DFT results

Task: estimate the r2SCAN+rVV10 result for a bilayer van der Waals heterostructure of MgCl2 on PtS2 in the antiparallel AbC BaC configuration (anion positions in capital letters, lowest plane first, strained to remove the lattice mismatch) (remark: not checked against measurements).
Answer: relative energy ΔE (reference: AbC AcB stacking) -0.36 meV per unit cell, vertical distance between the nearest atomic planes of adjacent layers 3.138 Å, potential step (top vacuum minus bottom vacuum) 137.8 mV, rigid-layer shear mode frequency 18.3 cm-1, rigid-layer LBM frequency 36.4 cm-1 and areal density of electrons transferred from the bottom to the top layer -3.49 ×10¹² cm⁻²

Q: What does r2SCAN+rVV10 give for a bilayer of BiTeCl (Cl-Bi-Te from the bottom) on BiTeCl (Te-Bi-Cl from the bottom) in AbC CbA stacking (sites lettered from the bottom, anions in capitals) (remark: not checked against measurements)?
A: The relative energy ΔE (reference: AbC AcB stacking) is 91.65 meV per unit cell and the vertical distance between the nearest atomic planes of adjacent layers is 3.617 Å.

Task: estimate the r2SCAN+rVV10 result for a bilayer of BiTeBr (Te-Bi-Br from the bottom) midway between AbC AcB and AbC BaC stacking (stacking notation starts at the bottom, capitals mark anions) (remark: not checked against measurements).
Answer: relative energy ΔE (reference: AbC AcB stacking) 16.90 meV per unit cell, vertical distance between the nearest atomic planes of adjacent layers 3.318 Å and potential step (top vacuum minus bottom vacuum) -1582.5 mV

Q: What does r2SCAN+rVV10 give for a HfSSe monolayer (Se-Hf-S from the bottom) on SnS2, the upper layer displaced by 7/12 of the long diagonal of the cell relative to AbC CbA stacking (sites lettered from the bottom, anions upper-case, strained to a shared lattice, AbC AcB at 1/3) (remark: not checked against measurements)?
A: The relative energy ΔE (reference: AbC AcB stacking) is 2.02 meV per unit cell, the vertical distance between the nearest atomic planes of adjacent layers is 3.176 Å and the potential step (top vacuum minus bottom vacuum) is 18.1 mV.

Task: estimate the LDA result for a bilayer of HfSSe (S-Hf-Se from the bottom) midway between AbC AcB and AbC BaC stacking (stacking notation starts at the bottom, capitals mark anions) (remark: not checked against measurements).
Answer: relative energy ΔE (reference: AbC AcB stacking) 8.22 meV per unit cell, vertical distance between the nearest atomic planes of adjacent layers 3.029 Å and potential step (top vacuum minus bottom vacuum) -89.6 mV

Task: estimate the HSE06-D3(BJ) on r2SCAN+rVV10 geometries result for a bilayer of ZrSSe (S-Zr-Se from the bottom) on SnS2 in AbC BaC stacking (sites lettered from the bottom, anions in capitals, strained to a common lattice) (remark: not checked against measurements; sensitive to the layer spacing, which this method didn't relax).
Answer: relative energy ΔE (reference: AbC AcB stacking) -18.13 meV per unit cell

Task: estimate the rev-vdW-DF2 result for a bilayer of ZrSSe (S-Zr-Se from the bottom) midway between AbC AcB and AbC BaC stacking (stacking notation starts at the bottom, capitals mark anions) (remark: not checked against measurements; sensitive to the choice of valence shells).
Answer: relative energy ΔE (reference: AbC AcB stacking) 10.45 meV per unit cell and vertical distance between the nearest atomic planes of adjacent layers 3.119 Å

Task: estimate the optB86b-vdW result for SnSSe on SnSe2 with the S plane at the interface (S-Sn-Se upward), AbC CbA stacking (anion positions in capital letters, lowest plane first, strained to remove the lattice mismatch) (remark: not checked against measurements; sensitive to the choice of valence shells).
Answer: relative energy ΔE (reference: AbC AcB stacking) 96.61 meV per unit cell and vertical distance between the nearest atomic planes of adjacent layers 3.741 Å

Q: What does r2SCAN+rVV10 give for a ZrSSe monolayer (S-Zr-Se from the bottom) on SnSe2, the upper layer displaced by 1/6 of the long diagonal of the cell relative to AbC CbA stacking (sites lettered from the bottom, anions upper-case, strained to a shared lattice, AbC AcB at 1/3) (remark: not checked against measurements)?
A: The relative energy ΔE (reference: AbC AcB stacking) is 37.16 meV per unit cell, the vertical distance between the nearest atomic planes of adjacent layers is 3.447 Å and the potential step (top vacuum minus bottom vacuum) is -135.3 mV.

Q: What does r2SCAN+rVV10 give for a 180°-rotated stack of monolayer MgBr2 on monolayer SnSe2 with AbC CbA registry (anion positions in capital letters, lowest plane first, strained to remove the lattice mismatch) (remark: not checked against measurements)?
A: The relative energy ΔE (reference: AbC AcB stacking) is 58.73 meV per unit cell, the vertical distance between the nearest atomic planes of adjacent layers is 3.901 Å and the potential step (top vacuum minus bottom vacuum) is 45.3 mV.

Q: What does r2SCAN+rVV10 give for a ZrSSe monolayer (S-Zr-Se from the bottom) on PtSe2, the upper layer displaced by 5/12 of the long diagonal of the cell relative to AbC CbA stacking (sites lettered from the bottom, anions upper-case, strained to a shared lattice, AbC AcB at 1/3) (remark: not checked against measurements)?
A: The relative energy ΔE (reference: AbC AcB stacking) is 5.30 meV per unit cell, the vertical distance between the nearest atomic planes of adjacent layers is 3.171 Å and the potential step (top vacuum minus bottom vacuum) is 9.6 mV.

Q: What does r2SCAN+rVV10 give for a PtSSe monolayer (Se-Pt-S from the bottom) on HfS2, the upper layer displaced by 7/12 of the long diagonal of the cell relative to AbC CbA stacking (sites lettered from the bottom, anions upper-case, strained to a shared lattice, AbC AcB at 1/3) (remark: not checked against measurements)?
A: The relative energy ΔE (reference: AbC AcB stacking) is 20.70 meV per unit cell, the vertical distance between the nearest atomic planes of adjacent layers is 3.229 Å and the potential step (top vacuum minus bottom vacuum) is -787.5 mV.

Task: estimate the r2SCAN+rVV10 result for a bilayer of SnSSe (S-Sn-Se from the bottom) on HfSe2 in AbC CbA stacking (sites lettered from the bottom, anions in capitals, strained to a common lattice) (remark: not checked against measurements).
Answer: relative energy ΔE (reference: AbC AcB stacking) 77.60 meV per unit cell, vertical distance between the nearest atomic planes of adjacent layers 3.741 Å and potential step (top vacuum minus bottom vacuum) 357.1 mV

Q: What does HSE06-D3(BJ) on r2SCAN+rVV10 geometries give for a SnSSe/SnS2 van der Waals bilayer midway between AbC AcB and AbC BaC stacking, upper SnSSe layer with S facing SnS2, Se facing vacuum and Sn in between (anion positions in capital letters, lowest plane first, strained to remove the lattice mismatch) (remark: not checked against measurements; sensitive to the layer spacing, which this method didn't relax)?
A: The relative energy ΔE (reference: AbC AcB stacking) is 24.86 meV per unit cell.